r2SCAN+rVV10 predicts that PH3 adsorbed on amorphous SiO2 with 4.1 OH per nm² (1.45 nm² cell) (remark: one patch of a glass that a learned potential made; the slab has a lower form) has a shortest distance from the molecule's P to the surface's H of 2.31 Å and a net Bader charge of the adsorbed molecule of 0.07 e.

r2SCAN+rVV10 predicts that PH3 adsorbed on Si(100)-(2×1) with two H per dimer, one on each dimer atom (1.18 nm² supercell) has a shortest distance from the molecule's P to the surface's H of 2.86 Å.